Computed values

r²SCAN+rVV10 gives the monoclinic Cu(NH₃)₂Br(110) surface (C2/c) (2 H termination above Br) a mean tensile surface stress (τ11 + τ22)/2 of 0.2 N/m.